Relaxed structures from a DFT study of these cases:
- tetrakis(dimethylamido)hafnium adsorbed on β-Si3N4(0001) with 6.0 Si-H and 6.0 NH per nm²
- the reaction N-H* + Hf(NMe2)4 → N-Hf(NMe2)3* + HNMe2 (Hf(NMe2)4 = tetrakis(dimethylamido)hafnium) on β-Si3N4(0001) with 6.0 Si-H and 6.0 NH per nm²
- the reaction Si-H* + Hf(NMe2)4 → Si-NMe2* + HfH(NMe2)3 (Hf(NMe2)4 = tetrakis(dimethylamido)hafnium) on β-Si3N4(0001) with 6.0 Si-H and 6.0 NH per nm²

They can include metastable forms and reference structures, such as a clean host or a free molecule. Learned potentials proposed many of the starting structures, and made any amorphous part.

A slab (C8H60HfN64Si45), relaxed in r2SCAN+rVV10 with the first 60 atoms held:
178
Lattice="13.1581 0 0 -6.5791 11.3953 0 0 0 30" pbc="T T F"
H 10.907 0.976 6
H 6.859 1.361 6
H 1.971 1.461 6
H 4.328 4.775 6
H 0.28 5.159 6
H 8.55 5.26 6
H -2.251 8.573 6
H 6.859 8.958 6
H 1.971 9.058 6
H 4.546 1.866 6.36
H -0.657 2.727 6.36
H 9.268 3.005 6.359
H -2.033 5.664 6.36
H 5.922 6.525 6.36
H 2.69 6.803 6.359
H 4.546 9.463 6.36
H -0.657 10.323 6.36
H -3.89 10.602 6.359
N 8.772 0 7.197
Si 10.487 0.212 7.197
Si 7.731 1.378 7.197
Si 1.52 2.207 7.197
N -0.203 2.392 7.197
N 4.609 2.426 7.197
N 8.752 2.779 7.197
N 2.193 3.798 7.197
Si 3.908 4.011 7.197
Si 1.152 5.177 7.197
Si 8.099 6.006 7.197
N -1.97 6.225 7.197
N 6.376 6.19 7.197
N 2.173 6.577 7.197
N -4.386 7.597 7.197
Si -2.672 7.809 7.197
Si 7.731 8.975 7.197
Si 1.52 9.804 7.197
N -0.203 9.989 7.197
N 4.609 10.023 7.197
N -4.406 10.375 7.197
N 4.386 0 8.649
N 10.985 1.02 8.649
N 1.97 1.372 8.649
N 6.782 1.406 8.649
Si 5.059 1.591 8.649
Si -1.152 2.42 8.649
Si 9.251 3.586 8.649
N -2.193 3.798 8.649
N 4.406 4.818 8.649
N 0.203 5.205 8.649
N 8.549 5.171 8.649
Si -1.52 5.39 8.649
Si 5.427 6.218 8.649
Si 2.672 7.384 8.649
N 4.386 7.597 8.649
N -2.173 8.617 8.649
N 1.97 8.969 8.649
N 6.782 9.003 8.649
Si 5.059 9.188 8.649
Si -1.152 10.017 8.649
Si -3.908 11.183 8.649
N 8.772 0 10.12
Si 10.489 0.2 10.094
Si 7.74 1.388 10.094
Si 1.508 2.211 10.095
N -0.22 2.391 10.104
N 4.618 2.412 10.105
N 8.761 2.792 10.102
N 2.193 3.799 10.112
Si 3.91 3.999 10.095
Si 1.161 5.185 10.095
Si 8.088 6.01 10.094
N -1.964 6.211 10.104
N 6.36 6.191 10.104
N 2.182 6.591 10.104
N -4.387 7.597 10.11
Si -2.67 7.798 10.093
Si 7.74 8.983 10.093
Si 1.507 9.808 10.095
N -0.22 9.99 10.102
N 4.616 10.009 10.102
N -4.398 10.389 10.104
N 10.96 1.019 11.533
N 1.978 1.39 11.536
N 6.796 1.385 11.534
N 4.386 4.817 11.536
N 0.214 5.189 11.535
N 8.559 5.188 11.532
N -2.195 8.617 11.532
N 1.981 8.991 11.534
N 6.792 8.987 11.532
Si 5.08 1.589 11.569
Si -1.164 2.403 11.569
Si 9.243 3.602 11.568
Si -1.502 5.389 11.569
Si 5.418 6.203 11.569
Si 2.663 7.403 11.569
Si 5.076 9.187 11.567
Si -1.163 10.003 11.568
Si -3.917 11.199 11.569
N 4.384 0.001 11.683
N -2.192 3.799 11.682
N 4.386 7.596 11.684
N 8.706 2.739 12.946
N -0.149 9.964 12.946
N 4.598 10.085 12.946
Si 10.479 0.249 13.008
Si 7.702 1.358 13.012
Si 1.558 2.197 13.009
N -0.148 2.365 12.955
N 4.603 2.488 12.955
Si 3.896 4.05 13.009
Si 1.123 5.148 13.009
Si 8.14 5.996 13.005
N 6.434 6.163 12.955
N -1.975 6.288 12.954
N 2.123 6.54 12.954
Si -2.683 7.849 13.005
Si 7.702 8.945 13.005
Si 1.548 9.788 13.012
N -4.46 10.34 12.954
N 2.192 3.798 13.162
N -4.386 7.597 13.155
N 2.191 11.393 13.225
H 4.511 1.916 13.785
H -0.6 2.722 13.787
H 9.242 2.899 13.791
H -2.049 5.725 13.792
H 5.982 6.504 13.794
H 2.656 6.755 13.787
H 4.449 9.528 13.778
H -0.555 10.347 13.791
H -3.934 10.557 13.792
H 10.965 1.054 14.142
H 6.755 1.377 14.138
H 2.002 8.963 14.145
H 2.007 1.396 14.172
H 4.365 4.839 14.171
H 0.205 5.162 14.171
H 8.59 5.197 14.165
H -2.214 8.636 14.166
H 6.785 8.956 14.166
H 4.819 8.421 15.384
H 10.024 3.783 15.517
H -1.732 10.572 15.455
H 7.539 3.497 15.639
H 5.767 10.835 15.567
H -0.145 8.562 15.738
H 5.512 0.789 15.75
H 11.057 2.385 15.842
H 3.124 8.187 15.84
N 8.998 2.014 16.069
C 4.037 8.723 16.101
N 3.821 10.152 16.104
N 0.297 10.618 16.069
C -1.044 11.15 16.097
C 10.144 2.891 16.158
C 7.79 2.75 16.408
C 5.058 10.858 16.406
Hf 2.195 11.372 16.359
H 6.925 2.082 16.48
C 0.296 9.226 16.496
H 11.438 0.518 16.633
H 1.319 8.87 16.672
H 4.374 8.362 17.085
H -1.48 11.119 17.109
H 10.299 3.268 17.182
H 5.56 10.436 17.288
H 7.882 3.271 17.373
H -0.25 9.09 17.441
N 2.189 11.256 18.399
H 6.973 0.966 18.483
H 3.893 10.08 18.732
C 7.701 0.492 19.147
C 3.109 10.591 19.291
H 8.077 1.27 19.83
H 0.574 11.156 19.762
H 2.595 9.84 19.911
H 3.593 11.296 19.986

A slab (C8H60HfN64Si45), relaxed in r2SCAN+rVV10 with the first 60 atoms held:
178
Lattice="13.1581 0 0 -6.5791 11.3953 0 0 0 30" pbc="T T F"
H 10.907 0.976 6
H 6.859 1.361 6
H 1.971 1.461 6
H 4.328 4.775 6
H 0.28 5.159 6
H 8.55 5.26 6
H -2.251 8.573 6
H 6.859 8.958 6
H 1.971 9.058 6
H 4.546 1.866 6.36
H -0.657 2.727 6.36
H 9.268 3.005 6.359
H -2.033 5.664 6.36
H 5.922 6.525 6.36
H 2.69 6.803 6.359
H 4.546 9.463 6.36
H -0.657 10.323 6.36
H -3.89 10.602 6.359
N 8.772 0 7.197
Si 10.487 0.212 7.197
Si 7.731 1.378 7.197
Si 1.52 2.207 7.197
N -0.203 2.392 7.197
N 4.609 2.426 7.197
N 8.752 2.779 7.197
N 2.193 3.798 7.197
Si 3.908 4.011 7.197
Si 1.152 5.177 7.197
Si 8.099 6.006 7.197
N -1.97 6.225 7.197
N 6.376 6.19 7.197
N 2.173 6.577 7.197
N -4.386 7.597 7.197
Si -2.672 7.809 7.197
Si 7.731 8.975 7.197
Si 1.52 9.804 7.197
N -0.203 9.989 7.197
N 4.609 10.023 7.197
N -4.406 10.375 7.197
N 4.386 0 8.649
N 10.985 1.02 8.649
N 1.97 1.372 8.649
N 6.782 1.406 8.649
Si 5.059 1.591 8.649
Si -1.152 2.42 8.649
Si 9.251 3.586 8.649
N -2.193 3.798 8.649
N 4.406 4.818 8.649
N 0.203 5.205 8.649
N 8.549 5.171 8.649
Si -1.52 5.39 8.649
Si 5.427 6.218 8.649
Si 2.672 7.384 8.649
N 4.386 7.597 8.649
N -2.173 8.617 8.649
N 1.97 8.969 8.649
N 6.782 9.003 8.649
Si 5.059 9.188 8.649
Si -1.152 10.017 8.649
Si -3.908 11.183 8.649
N 8.771 0.001 10.111
Si 10.488 0.201 10.093
Si 7.738 1.386 10.094
Si 1.509 2.211 10.095
N -0.218 2.394 10.102
N 4.616 2.411 10.105
N 8.76 2.791 10.103
N 2.194 3.798 10.111
Si 3.911 3.998 10.095
Si 1.162 5.184 10.092
Si 8.088 6.01 10.094
N -1.964 6.213 10.103
N 6.361 6.191 10.104
N 2.183 6.588 10.103
N -4.386 7.597 10.111
Si -2.671 7.799 10.094
Si 7.739 8.982 10.093
Si 1.509 9.808 10.094
N -0.219 9.99 10.104
N 4.616 10.01 10.104
N -4.399 10.389 10.106
N 10.966 1.022 11.53
N 1.977 1.391 11.536
N 6.789 1.388 11.533
N 4.387 4.819 11.534
N 0.213 5.188 11.529
N 8.562 5.189 11.533
N -2.199 8.62 11.534
N 1.987 8.987 11.53
N 6.791 8.979 11.53
Si 5.073 1.59 11.574
Si -1.161 2.407 11.566
Si 9.243 3.601 11.568
Si -1.502 5.391 11.567
Si 5.42 6.203 11.57
Si 2.664 7.399 11.568
Si 5.077 9.188 11.57
Si -1.162 10.002 11.569
Si -3.921 11.198 11.574
N 4.383 -0.001 11.687
N -2.192 3.8 11.683
N 4.387 7.596 11.688
N -0.141 9.95 12.949
Si 10.475 0.257 13.003
Si 7.702 1.345 13.004
Si 1.559 2.201 13.009
N -0.146 2.373 12.952
N 4.595 2.488 12.96
N 8.7 2.74 12.95
Si 3.896 4.052 13.007
Si 1.12 5.146 13.001
Si 8.142 5.994 13.008
N 6.437 6.16 12.954
N -1.973 6.292 12.952
N 2.116 6.541 12.954
Si -2.682 7.852 13.008
Si 7.698 8.94 13.004
Si 1.564 9.791 13.004
N 4.613 10.094 12.955
N -4.475 10.343 12.959
N 2.192 3.802 13.161
N -4.385 7.596 13.16
N 2.195 11.392 13.151
H 4.449 1.924 13.79
H -0.593 2.752 13.778
H 9.211 2.968 13.793
H -2.023 5.736 13.796
H 5.983 6.49 13.795
H 2.641 6.756 13.792
H 4.552 9.537 13.798
H -0.6 10.235 13.804
H -4 10.605 13.814
H 0.186 5.151 14.15
H 10.931 1.058 14.16
H 2.012 1.398 14.169
H 6.795 1.359 14.166
H 4.369 4.846 14.164
H 8.59 5.194 14.171
H -2.211 8.637 14.172
H 6.772 8.935 14.158
H 2.01 8.993 14.169
H 4.787 0.17 14.675
H 6.507 11.154 14.979
H -0.257 1.375 15.642
C 4.521 0.044 15.737
H 5.646 2.627 15.707
H -2.874 10.711 15.78
C -0.125 0.326 15.918
H 1.74 5.321 15.87
H -1.183 10.987 16.232
N 4.127 1.279 16.37
H 3.267 4.59 16.369
H -5.249 9.479 16.402
H 12.124 0.008 16.453
H -0.41 4.167 16.525
C 5.228 2.19 16.623
N 1.06 0.16 16.73
C 2.238 4.774 16.684
N 1.563 3.532 16.982
Hf 2.329 1.663 17.246
H 6.05 1.69 17.158
C -5.37 10.204 17.223
H 4.892 3.021 17.256
C 0.178 3.741 17.353
H -0.3 2.795 17.639
H 2.26 5.443 17.558
H 6.915 9.883 17.812
H -4.491 10.122 17.87
H 0.08 4.427 18.208
H 4.243 0.01 18.939
N 2.757 1.465 19.231
C 3.726 0.525 19.753
H 1.371 2.9 19.891
C 2.098 2.19 20.295
H 4.49 1.029 20.365
H -3.323 11.156 20.391
H 2.816 2.762 20.903
H 1.561 1.515 20.98

A slab (C8H60HfN64Si45), relaxed in r2SCAN+rVV10 with the first 60 atoms held:
178
Lattice="13.1581 0 0 -6.5791 11.3953 0 0 0 30" pbc="T T F"
H 10.907 0.976 6
H 6.859 1.361 6
H 1.971 1.461 6
H 4.328 4.775 6
H 0.28 5.159 6
H 8.55 5.26 6
H -2.251 8.573 6
H 6.859 8.958 6
H 1.971 9.058 6
H 4.546 1.866 6.36
H -0.657 2.727 6.36
H 9.268 3.005 6.359
H -2.033 5.664 6.36
H 5.922 6.525 6.36
H 2.69 6.803 6.359
H 4.546 9.463 6.36
H -0.657 10.323 6.36
H -3.89 10.602 6.359
N 8.772 0 7.197
Si 10.487 0.212 7.197
Si 7.731 1.378 7.197
Si 1.52 2.207 7.197
N -0.203 2.392 7.197
N 4.609 2.426 7.197
N 8.752 2.779 7.197
N 2.193 3.798 7.197
Si 3.908 4.011 7.197
Si 1.152 5.177 7.197
Si 8.099 6.006 7.197
N -1.97 6.225 7.197
N 6.376 6.19 7.197
N 2.173 6.577 7.197
N -4.386 7.597 7.197
Si -2.672 7.809 7.197
Si 7.731 8.975 7.197
Si 1.52 9.804 7.197
N -0.203 9.989 7.197
N 4.609 10.023 7.197
N -4.406 10.375 7.197
N 4.386 0 8.649
N 10.985 1.02 8.649
N 1.97 1.372 8.649
N 6.782 1.406 8.649
Si 5.059 1.591 8.649
Si -1.152 2.42 8.649
Si 9.251 3.586 8.649
N -2.193 3.798 8.649
N 4.406 4.818 8.649
N 0.203 5.205 8.649
N 8.549 5.171 8.649
Si -1.52 5.39 8.649
Si 5.427 6.218 8.649
Si 2.672 7.384 8.649
N 4.386 7.597 8.649
N -2.173 8.617 8.649
N 1.97 8.969 8.649
N 6.782 9.003 8.649
Si 5.059 9.188 8.649
Si -1.152 10.017 8.649
Si -3.908 11.183 8.649
N 8.771 0.001 10.111
Si 10.487 0.201 10.092
Si 7.738 1.386 10.095
Si 1.511 2.212 10.093
N -0.217 2.393 10.102
N 4.616 2.414 10.104
N 8.759 2.792 10.104
N 2.194 3.8 10.112
Si 3.91 4 10.094
Si 1.161 5.185 10.094
Si 8.088 6.01 10.094
N -1.964 6.211 10.103
N 6.361 6.191 10.104
N 2.183 6.59 10.104
N -4.387 7.597 10.11
Si -2.671 7.798 10.093
Si 7.739 8.983 10.095
Si 1.509 9.809 10.094
N -0.219 9.991 10.104
N 4.616 10.01 10.104
N -4.398 10.388 10.107
N 10.961 1.023 11.528
N 1.986 1.394 11.533
N 6.79 1.389 11.534
N 4.384 4.823 11.532
N 0.213 5.185 11.534
N 8.562 5.19 11.534
N -2.198 8.621 11.53
N 1.985 8.989 11.532
N 6.792 8.98 11.534
Si 5.075 1.592 11.57
Si -1.161 2.404 11.563
Si 9.242 3.601 11.569
Si -1.503 5.387 11.567
Si 5.42 6.206 11.569
Si 2.664 7.401 11.569
Si 5.077 9.191 11.571
Si -1.162 10.003 11.569
Si -3.917 11.2 11.572
N 4.385 0.002 11.683
N -2.193 3.797 11.681
N 4.386 7.6 11.688
N -0.144 2.359 12.947
N -1.978 6.286 12.948
Si 10.469 0.261 13.003
Si 7.698 1.349 13.008
Si 1.562 2.199 13.005
N 4.603 2.495 12.955
N 8.697 2.742 12.952
Si 3.896 4.056 13.005
Si 1.12 5.149 13.009
Si 8.144 5.998 13.008
N 6.437 6.163 12.953
N 2.117 6.543 12.953
Si -2.678 7.851 13.005
Si 7.7 8.948 13.01
Si 1.559 9.793 13.006
N -0.144 9.956 12.95
N 4.611 10.099 12.956
N -4.474 10.35 12.958
N 8.769 0 13.156
N 2.192 3.801 13.163
N -4.383 7.602 13.161
H 4.537 1.931 13.793
H -0.604 2.684 13.788
H 9.205 2.975 13.796
H -2.013 5.737 13.797
H 5.981 6.485 13.797
H 2.624 6.777 13.797
H 4.55 9.542 13.799
H -0.605 10.254 13.801
H -4.052 10.652 13.828
H 10.925 1.066 14.157
H 2.012 1.401 14.171
H 6.783 1.365 14.171
H 4.364 4.855 14.159
H 0.204 5.162 14.172
H 8.589 5.198 14.171
H -2.185 8.627 14.16
H 2.007 8.995 14.17
H 6.784 8.957 14.173
H -2.191 11.192 14.752
H -0.128 0.401 15.093
H -0.235 2.873 15.785
H -3.78 9.274 15.75
C -1.98 11.386 15.82
H 4.878 1.044 15.913
H 2.954 2.945 15.869
H -1.087 10.792 16.08
C -0.088 0.187 16.171
H -6.111 10.647 16.293
H 4.516 3.613 16.381
H 12.039 0.007 16.511
C 3.464 3.483 16.682
H 3.008 4.484 16.724
C -3.408 9.661 16.711
N -3.1 11.077 16.672
C -0.184 2.502 16.822
N 0.539 1.257 16.923
H -2.523 9.061 16.973
H -1.22 2.401 17.179
H 0.301 3.281 17.417
H -4.175 9.458 17.466
Hf 2.365 1 17.777
N 3.336 2.771 17.937
H 5.024 3.641 18.863
C 3.951 3.471 19.039
H 3.49 4.457 19.202
N 2.083 0.175 19.608
H -2.409 11.307 19.688
H 0.004 0.246 19.816
H 3.846 2.897 19.961
C -3.303 11.103 20.288
C -5.698 11.29 20.36
H -3.332 10.018 20.471
H -5.819 10.211 20.546
H 3.413 0.202 21.262
H 0.894 0.389 21.343

A slab (C8H60HfN64Si45), relaxed in r2SCAN+rVV10 with the first 60 atoms held:
178
Lattice="13.1581 0 0 -6.5791 11.3953 0 0 0 30" pbc="T T F"
H 10.907 0.976 6
H 6.859 1.361 6
H 1.971 1.461 6
H 4.328 4.775 6
H 0.28 5.159 6
H 8.55 5.26 6
H -2.251 8.573 6
H 6.859 8.958 6
H 1.971 9.058 6
H 4.546 1.866 6.36
H -0.657 2.727 6.36
H 9.268 3.005 6.359
H -2.033 5.664 6.36
H 5.922 6.525 6.36
H 2.69 6.803 6.359
H 4.546 9.463 6.36
H -0.657 10.323 6.36
H -3.89 10.602 6.359
N 8.772 0 7.197
Si 10.487 0.212 7.197
Si 7.731 1.378 7.197
Si 1.52 2.207 7.197
N -0.203 2.392 7.197
N 4.609 2.426 7.197
N 8.752 2.779 7.197
N 2.193 3.798 7.197
Si 3.908 4.011 7.197
Si 1.152 5.177 7.197
Si 8.099 6.006 7.197
N -1.97 6.225 7.197
N 6.376 6.19 7.197
N 2.173 6.577 7.197
N -4.386 7.597 7.197
Si -2.672 7.809 7.197
Si 7.731 8.975 7.197
Si 1.52 9.804 7.197
N -0.203 9.989 7.197
N 4.609 10.023 7.197
N -4.406 10.375 7.197
N 4.386 0 8.649
N 10.985 1.02 8.649
N 1.97 1.372 8.649
N 6.782 1.406 8.649
Si 5.059 1.591 8.649
Si -1.152 2.42 8.649
Si 9.251 3.586 8.649
N -2.193 3.798 8.649
N 4.406 4.818 8.649
N 0.203 5.205 8.649
N 8.549 5.171 8.649
Si -1.52 5.39 8.649
Si 5.427 6.218 8.649
Si 2.672 7.384 8.649
N 4.386 7.597 8.649
N -2.173 8.617 8.649
N 1.97 8.969 8.649
N 6.782 9.003 8.649
Si 5.059 9.188 8.649
Si -1.152 10.017 8.649
Si -3.908 11.183 8.649
N 8.772 0.001 10.115
Si 10.489 0.201 10.094
Si 7.739 1.387 10.096
Si 1.509 2.211 10.095
N -0.219 2.392 10.104
N 4.617 2.413 10.105
N 8.759 2.792 10.103
N 2.193 3.798 10.112
Si 3.91 4 10.095
Si 1.16 5.184 10.095
Si 8.088 6.01 10.093
N -1.963 6.211 10.104
N 6.36 6.192 10.104
N 2.182 6.589 10.104
N -4.386 7.597 10.111
Si -2.67 7.798 10.094
Si 7.74 8.983 10.093
Si 1.509 9.81 10.09
N -0.218 9.99 10.101
N 4.616 10.01 10.103
N -4.398 10.389 10.105
N 10.962 1.02 11.532
N 1.981 1.391 11.536
N 6.792 1.385 11.536
N 4.385 4.821 11.535
N 0.213 5.186 11.534
N 8.561 5.188 11.529
N -2.192 8.619 11.532
N 1.986 8.988 11.525
N 6.792 8.987 11.531
Si 5.077 1.59 11.57
Si -1.163 2.404 11.569
Si 9.241 3.599 11.572
Si -1.503 5.388 11.57
Si 5.421 6.204 11.57
Si 2.666 7.399 11.568
Si 5.077 9.19 11.57
Si -1.159 10.002 11.566
Si -3.917 11.199 11.57
N 4.386 -0.001 11.686
N 10.964 3.797 11.687
N 4.388 7.598 11.688
N -0.139 9.958 12.947
Si 10.477 0.258 13.012
Si 7.697 1.349 13.014
Si 1.56 2.198 13.009
N -0.145 2.365 12.954
N 4.605 2.493 12.954
N 8.697 2.737 12.953
Si 3.897 4.053 13.009
Si 1.122 5.148 13.008
Si 8.148 6 13
N 6.44 6.162 12.954
N -1.972 6.291 12.954
N 2.119 6.542 12.953
Si -2.678 7.853 13.007
Si 7.702 8.944 13.003
Si 1.566 9.792 12.996
N 4.604 10.092 12.953
N -4.466 10.344 12.957
N 8.771 -0.001 13.187
N 2.193 3.8 13.161
N -4.381 7.602 13.151
H 4.563 1.939 13.8
H -0.602 2.708 13.79
H 9.252 2.886 13.788
H -2.03 5.733 13.797
H 5.991 6.508 13.792
H 2.633 6.772 13.794
H 4.49 9.531 13.788
H -0.585 10.312 13.783
H -3.945 10.564 13.796
H 10.953 1.075 14.144
H 2.027 8.972 14.136
H 2.005 1.399 14.174
H 6.771 1.353 14.17
H 4.368 4.84 14.172
H 0.205 5.16 14.171
H 8.613 5.21 14.156
H -2.208 8.641 14.17
H 6.782 8.938 14.161
H 10.444 3.795 15.055
H 7.798 3.692 15.405
H 5.952 10.683 15.351
H 4.344 8.553 15.507
H 0.813 9.9 15.665
H -0.739 10.719 15.942
H 11.38 2.656 16.031
C 10.466 3.257 16.02
N 9.301 2.429 16.238
C 5.477 10.909 16.315
C 8.084 3.22 16.353
C 3.953 9.05 16.413
C 0.146 10.286 16.441
N 4.088 10.487 16.37
H 12.136 0.597 16.463
H 2.904 8.759 16.511
H 7.248 2.587 16.662
H 10.567 4.028 16.8
Hf 9.311 0.509 16.967
H -0.208 9.422 17.023
H 8.197 4.024 17.098
H 6.072 10.431 17.108
H 4.508 8.615 17.26
N 0.822 11.256 17.268
H 5.646 0.839 17.933
C 6.546 0.343 18.331
N 9.968 0.913 18.845
H 9.441 2.942 18.893
H 7.077 1.063 18.957
H -0.375 10.919 18.981
H 4.042 10.334 19.157
C 9.854 2.172 19.546
C 3.955 11.281 19.695
H 10.832 2.523 19.908
H 11.539 0.162 20.051
H 9.198 2.089 20.428
H 3.334 11.104 20.586

A slab (C8H60HfN64Si45), relaxed in r2SCAN+rVV10 with the first 60 atoms held:
178
Lattice="13.1581 0 0 -6.5791 11.3953 0 0 0 30" pbc="T T F"
H 10.907 0.976 6
H 6.859 1.361 6
H 1.971 1.461 6
H 4.328 4.775 6
H 0.28 5.159 6
H 8.55 5.26 6
H -2.251 8.573 6
H 6.859 8.958 6
H 1.971 9.058 6
H 4.546 1.866 6.36
H -0.657 2.727 6.36
H 9.268 3.005 6.359
H -2.033 5.664 6.36
H 5.922 6.525 6.36
H 2.69 6.803 6.359
H 4.546 9.463 6.36
H -0.657 10.323 6.36
H -3.89 10.602 6.359
N 8.772 0 7.197
Si 10.487 0.212 7.197
Si 7.731 1.378 7.197
Si 1.52 2.207 7.197
N -0.203 2.392 7.197
N 4.609 2.426 7.197
N 8.752 2.779 7.197
N 2.193 3.798 7.197
Si 3.908 4.011 7.197
Si 1.152 5.177 7.197
Si 8.099 6.006 7.197
N -1.97 6.225 7.197
N 6.376 6.19 7.197
N 2.173 6.577 7.197
N -4.386 7.597 7.197
Si -2.672 7.809 7.197
Si 7.731 8.975 7.197
Si 1.52 9.804 7.197
N -0.203 9.989 7.197
N 4.609 10.023 7.197
N -4.406 10.375 7.197
N 4.386 0 8.649
N 10.985 1.02 8.649
N 1.97 1.372 8.649
N 6.782 1.406 8.649
Si 5.059 1.591 8.649
Si -1.152 2.42 8.649
Si 9.251 3.586 8.649
N -2.193 3.798 8.649
N 4.406 4.818 8.649
N 0.203 5.205 8.649
N 8.549 5.171 8.649
Si -1.52 5.39 8.649
Si 5.427 6.218 8.649
Si 2.672 7.384 8.649
N 4.386 7.597 8.649
N -2.173 8.617 8.649
N 1.97 8.969 8.649
N 6.782 9.003 8.649
Si 5.059 9.188 8.649
Si -1.152 10.017 8.649
Si -3.908 11.183 8.649
N 8.772 0 10.111
Si 10.488 0.201 10.094
Si 7.74 1.385 10.093
Si 1.51 2.212 10.094
N -0.218 2.393 10.103
N 4.617 2.413 10.104
N 8.76 2.792 10.103
N 2.194 3.799 10.111
Si 3.91 4 10.095
Si 1.161 5.184 10.092
Si 8.088 6.01 10.095
N -1.965 6.211 10.103
N 6.36 6.191 10.104
N 2.182 6.59 10.104
N -4.387 7.597 10.112
Si -2.67 7.798 10.093
Si 7.738 8.982 10.095
Si 1.508 9.808 10.095
N -0.219 9.992 10.106
N 4.615 10.009 10.104
N -4.399 10.388 10.104
N 10.964 1.021 11.532
N 1.982 1.391 11.533
N 6.792 1.385 11.531
N 4.384 4.82 11.535
N 0.213 5.183 11.529
N 8.562 5.189 11.534
N -2.196 8.62 11.53
N 1.98 8.988 11.534
N 6.79 8.978 11.533
Si 5.077 1.59 11.569
Si -1.161 2.405 11.567
Si 9.243 3.601 11.568
Si -1.502 5.388 11.567
Si 5.418 6.204 11.569
Si 2.659 7.401 11.571
Si 5.075 9.186 11.569
Si -1.162 10.003 11.572
Si -3.917 11.198 11.568
N 4.384 0.001 11.683
N -2.193 3.798 11.682
N 4.383 7.596 11.687
N -4.468 10.34 12.95
Si 10.475 0.254 13.005
Si 7.701 1.347 13.004
Si 1.56 2.195 13.007
N -0.145 2.363 12.951
N 4.607 2.492 12.953
N 8.701 2.74 12.951
Si 3.897 4.051 13.008
Si 1.119 5.141 13.003
Si 8.142 5.996 13.008
N 6.436 6.162 12.953
N -1.971 6.29 12.951
N 2.109 6.541 12.955
Si -2.679 7.852 13.005
Si 7.699 8.944 13.008
Si 1.557 9.793 13.011
N -0.149 9.958 12.961
N 4.607 10.089 12.953
N 2.194 3.797 13.159
N -4.383 7.598 13.163
N 2.193 11.394 13.16
H 4.542 1.929 13.791
H -0.6 2.689 13.794
H 9.207 2.974 13.795
H -2.012 5.739 13.798
H 5.979 6.482 13.798
H 2.616 6.774 13.799
H 4.545 9.53 13.794
H -0.607 10.25 13.817
H -3.986 10.594 13.803
H 10.944 1.045 14.166
H 2.003 1.395 14.17
H 6.785 1.37 14.161
H 4.365 4.84 14.171
H 0.192 5.138 14.155
H 8.587 5.194 14.171
H -2.192 8.639 14.156
H 2.007 8.982 14.162
H 6.785 8.957 14.172
H 4.19 0.056 14.828
H -0.041 7.943 15.401
H 3.372 10.481 15.676
H 5.399 0.897 15.805
H -3.447 9.371 15.808
C 4.514 0.258 15.866
H 8.588 1.193 15.947
H 0.992 6.639 16.001
H -0.768 6.508 16.137
C 0.076 7.213 16.212
H 3.706 0.839 16.339
H 2.911 9.06 16.635
C 2.973 10.15 16.645
N -1.779 10.436 16.582
C -2.978 9.64 16.767
C 8.305 0.781 16.926
N 1.676 10.728 16.905
H 7.327 1.205 17.189
H -2.746 8.701 17.28
H -3.734 10.175 17.363
H 3.706 10.445 17.413
N 0.133 7.855 17.509
Hf -0.052 9.873 17.549
H 9.028 1.152 17.669
H 1.193 6.303 18.476
H -0.567 6.185 18.601
C 0.272 6.897 18.582
H 0.306 7.408 19.545
N -0.216 10.368 19.511
H -2.287 10.004 19.559
H 1.804 10.844 19.814
C -1.482 10.348 20.214
C 0.861 10.822 20.364
H -1.76 11.346 20.585
H 7.251 0.438 20.755
H -1.45 9.675 21.084
H 0.994 10.161 21.233
